Calculated properties

## Q³ α-cristobalite SiO2(101) surface (4.9 SiOH nm⁻²), band of the bend of OH bonded to Si (mixed with the Si-O stretch of OH bonded to Si; motion of the slab's own bonds; one mode per cell) at the reacting site before the step O-SiMe3* + SiH(NMe2)3 → O-SiH(NMe2)2* + SiMe3(NMe2) (earlier: SiMe3(NMe2) binds at O-H and loses NMe2 as HNMe2), lateral cell size 1.6 nm²
DFT (PBEsol) results
remark: not checked against measurements; rough, from few k-points
IIR per cell (in-plane, x + y): 82 km/mol